{"compound": "Hg2OTe", "space_group": "I-42d", "method": "DFT (LDA)", "volume [Å³ per atom]": 24}